Simulation summary

When a self-supporting film (orientation (111), thickness 1.19 nm) of silver [Fm-3m, No. 225] (5 atomic layers, 300 K, current along [1-21]) is calculated with PBEsol + non-self-consistent spin-orbit coupling on rescaled r2SCAN geometries (remark: not checked against measurements), the ballistic conductance divided by width (Gb/W) is 13.0 G₀/nm, the specific ballistic conductance Gb/A is 0.863 ×10¹⁵ S/m², the conductance per unit cross section relative to bulk in the ballistic limit is 0.974 and the electrical conductivity normalized to the bulk value for the same constant relaxation time is 0.954.

We ran HSE06 on an Os atom occupying a Hf lattice site (Os_Hf) in m-hafnia (net spin 1 μB at charge +3 and 2 μB at charge +2) (remark: such values missed their lab check) and found that its relaxation energy in charge state +3, from the equilibrium geometry of charge state +2 is 0.81 eV, its dimensionless Huang–Rhys coupling constant S for the defect relaxing in charge state +3 from its charge +2 geometry is 20, its effective vibrational energy ħΩ of the charge +3 state along the +3/+2 configuration coordinate is 32 meV, its relaxation energy in charge state +2, from the equilibrium geometry of charge state +3 is 0.89 eV, its dimensionless Huang–Rhys coupling constant S for the defect relaxing in charge state +2 from its charge +3 geometry is 22 and its effective vibrational energy ħΩ of the charge +2 state along the +3/+2 configuration coordinate is 33 meV.

When an H atom (neighbours Zn at 1.68 Å (which has 3 O); nearest O at 2.55 and 2.87 Å) with the most spin in its sphere at interstitial H (charge 0; as H on metal; nearest metals Zn at 1.7 Å, Zn at 2.8 Å, Ga at 3.2 Å, Ga at 3.3 Å and Ga at 3.4 Å) in amorphous oxide of Ga and Zn in the atomic ratio 2:1 is calculated with HSE06 on r2SCAN geometries (remark: a learned potential made the glass; this form is never the stable one in HSE06), the s-orbital spin population in the atom's PAW sphere is 0.276 electrons.

We ran ωB97M-V with measured sublimation enthalpies on the reaction RhH(PF3)4(g) + 4 O3(g) → Rh(s) + 4 POF3(g) + 1/2 H2(g) + 4 O2(g) (remark: this method missed its lab check) and found that its ΔH_rxn(298 K) is -17.64 eV.